First-principles data

MACE-MPA-0+D3(BJ) (machine-learned potential) predicts that NaIrS2 (R-3m) has a lowest optical phonon frequency at Γ (imaginary shown as negative) of 148.9 1/cm.
DFT (PBEsol) predicts that rhombohedral CsNa2RhCl6 (R-3, no. 148) (6 GPa) has a lowest optical phonon frequency at Γ (imaginary shown as negative) of 57.27 1/cm.
r2SCAN meta-GGA predicts that cubic HfRuFe4 (F-43m, no. 216) has a lowest optical phonon frequency at Γ (imaginary shown as negative) of 148.6 1/cm.
PET-OMAD-S (machine-learned potential) predicts that Zr5TaSi4 (P4/m) has a lowest optical phonon frequency at Γ (imaginary shown as negative) of 102.0 1/cm.
HSE06 hybrid DFT predicts that trigonal TiWNbC3 (P3m1, no. 156) has a lowest optical phonon frequency at Γ (imaginary shown as negative) of 101.7 1/cm.
BEEF-vdW gives cubic HgTe (F-43m, no. 216) (-4.5% biaxial (001) strain at constant perpendicular cell length) a lowest optical phonon frequency at Γ (imaginary shown as negative) of 110.7 1/cm.
r2SCAN meta-GGA predicts that Cd2Zn3S2Te3 (R3m) has a lowest optical phonon frequency at Γ (imaginary shown as negative) of 25.12 1/cm.
HSE06 hybrid DFT predicts that cubic Cs2NaHgF6 (Fm-3m, no. 225) (4 GPa) has a lowest optical phonon frequency at Γ (imaginary shown as negative) of -495.2 1/cm.
SevenNet-l3i5 (machine-learned potential) gives orthorhombic TiNiAl4 (Amm2, no. 38) a lowest optical phonon frequency at Γ (imaginary shown as negative) of 83.34 1/cm.
r2SCAN meta-GGA predicts that monoclinic KRbCdZn2Se4 (Cm, no. 8) (using the KRbMgZn2Se4 cell parameters) has a lowest optical phonon frequency at Γ (imaginary shown as negative) of 38.38 1/cm, a direction-averaged optical dielectric constant of 5.129 and a static refractive index n(0) averaged over directions of 2.265.
rVV10 gives triclinic AuSCl (P-1, no. 2) a lowest optical phonon frequency at Γ (imaginary shown as negative) of 53.41 1/cm.
revPBE0+SOC gives tetragonal TlNaCdSnS4 (I-4, no. 82) a lowest optical phonon frequency at Γ (imaginary shown as negative) of 33.76 1/cm.
DFT (PBEsol) gives tetragonal NaZn2GaO4 (I-42m, no. 121) ((110) plane strained biaxially by +2%) a lowest optical phonon frequency at Γ (imaginary shown as negative) of 138.1 1/cm, a direction-averaged optical dielectric constant of 4.080 and a static refractive index n(0) averaged over directions of 2.020.
r2SCAN meta-GGA predicts that cubic SrSc2Se4 (Fd-3m, no. 227) (using the SrLu2Se4 cell parameters) has a lowest optical phonon frequency at Γ (imaginary shown as negative) of 67.49 1/cm, a direction-averaged optical dielectric constant of 5.802, a static refractive index n(0) averaged over directions of 2.409 and a refractive index difference n_e − n_o of 0.000.
rVV10 predicts that Li2TeIBr5 (Cm) (+2% uniaxial strain along [100]) has a lowest optical phonon frequency at Γ (imaginary shown as negative) of 55.32 1/cm.
HSE06 hybrid DFT predicts that hexagonal ScAgSi (P-6m2, no. 187) has a lowest optical phonon frequency at Γ (imaginary shown as negative) of 127.6 1/cm.
DFT (PBEsol) predicts that Ti2MoGa2 (C2/m) has a lowest optical phonon frequency at Γ (imaginary shown as negative) of 101.3 1/cm, an e-ph coupling constant of 0.507 and an electronic mean free path ℓ at 300 K of 3.738 nm.
DFT (PBEsol) gives tetragonal BaCu2O2 (I4_1/amd, no. 141) a lowest optical phonon frequency at Γ (imaginary shown as negative) of 46.03 1/cm, a direction-averaged lattice contribution to the thermal conductivity at 300 K of 2.485 W/m·K, a phonon thermal conductivity perpendicular to the c-axis at 300 K of 2.693 W/m·K, a lattice thermal conductivity parallel to c (300 K) of 2.069 W/m·K and an average lattice thermal conductivity of the isotopically pure crystal at 300 K of 2.495 W/m·K.
DFT-LDA predicts that VRu2Si (Fm-3m) (at 2.5 GPa) (remark: not the ground state) has a lowest optical phonon frequency at Γ (imaginary shown as negative) of 232.0 1/cm.
DFT (PBEsol) predicts that rhombohedral SrCaZrPbO6 (R3, no. 146) (+0.8% uniaxial strain parallel to [1-100]) has a lowest optical phonon frequency at Γ (imaginary shown as negative) of 105.2 1/cm, a direction-averaged optical dielectric constant of 5.082 and a static refractive index n(0) averaged over directions of 2.254.
DFT (PBEsol) predicts that B2Al4N5As (P3m1) has a lowest optical phonon frequency at Γ (imaginary shown as negative) of 34.53 1/cm.
r2SCAN meta-GGA gives orthorhombic Cs2HgClBr3 (Immm, no. 71) ((100) plane strained biaxially by -1%) a lowest optical phonon frequency at Γ (imaginary shown as negative) of 30.03 1/cm, a direction-averaged optical dielectric constant of 3.390 and a static refractive index n(0) averaged over directions of 1.841.
MACE-MPA-0 (machine-learned potential) gives cubic Au2ZnGe (Fm-3m, no. 225) a lowest optical phonon frequency at Γ (imaginary shown as negative) of 58.75 1/cm.
DFT (PBEsol) predicts that Pd5Zn (P-62m) has a lowest optical phonon frequency at Γ (imaginary shown as negative) of 92.18 1/cm, an ab-plane electron-phonon resistivity at 300 K of 19.38 micro-ohm cm, a phonon contribution to the c-axis resistivity at 300 K of 35.57 micro-ohm cm, an e-ph coupling constant of 0.233 and an electronic mean free path ℓ at 300 K of 7.051 nm.